Simulation summary

r²SCAN run on low quartz (silica), vacancy–H complex (v_Si–Hᵢ), net spin 0 μB at charge -1 and 1 μB at charge -2 (remark: one charge is never the lowest (negative U)) finished: mass-weighted atomic displacement between the relaxed -1 and -2 charge states = 6.86 amu^½ Å, maximum ionic displacement between the -1 and -2 charge states = 1.09 angstrom